Simulation summary

[DFT-r2SCAN] amorphous InGaZnO4 (cooled at 3 K/ps), In atom (bonded to 6 O; 3.15 Å from the defect) at interstitial H (charge -1; as a hydroxyl; nearest metals Ga at 2.4 Å, Ga at 2.4 Å, Zn at 2.5 Å, In at 3.1 Å and In at 3.2 Å) (remark: such values missed their lab check, which had only other elements; a learned potential made the glass; metals trap two of the electrons, and in HSE06 such forms are almost never as stable as charge +1; includes a lasting rearrangement of the glass): ¹¹⁵In quadrupole coupling C_Q (eQV_zz/h) = 261 MHz, EFG asymmetry parameter η = 0.40